Computed values

Crystal  Theory  Remark  Sc–C distance in the transition state, breaking bond [Å]  Magnitude of the imaginary vibrational wavenumber at the saddle point, slab kept rigid [1/cm]  net QTAIM charge on the adsorbate in the transition state [e]  ΔE_ZPE‡ for the forward reaction [eV]
the reaction Sc(MeCp)* → Sc* + (MeCp)* on Al/Sc-terminated Al3Sc(111)  rev-vdW-DF2  a much lower path may exist; DFT didn't follow the whole path  4.15  53  0.10  -0.02